Calculated properties

At the r²SCAN+rVV10 level, La4SnSbO (Cmcm) shows an electrons per atom (filled shells, La 5d) of 1.9, a band centre from the Fermi level (filled shells, La 5d) of -2.05 eV, an electrons per atom (filled shells, La 4f) of 0.2, a band centre from the Fermi level (filled shells, La 4f) of -2.09 eV, an electrons per atom (filled shells, Sn 5s) of 1.3 and a band centre from the Fermi level (filled shells, Sn 5s) of -6.95 eV.
At the r²SCAN level, Ca3Zn7Ga4 (C2/m) shows a unscreened plasma energy of free electrons of 4.66 eV, a least unscreened plasma energy over polarisations of 4.22 eV, a lowest plasmon of 12.74 eV, a plasmonic quality −ε1/ε2 at 633 nm of 0.44, a sunlight absorbed by an opaque piece of 34 % and a daylight through a 10 nm film of 19 %.
At the r²SCAN level, Ag3BO3 (R-3c) shows a mean electron effective mass of 0.60 m_e.
According to r²SCAN, MgHf₅Ir₆ (Immm) has a states at the Fermi level per eV per atom of its element (Hf 5d) of 0.57 and a states at the Fermi level per eV per atom of its element (Ir 5d) of 0.33.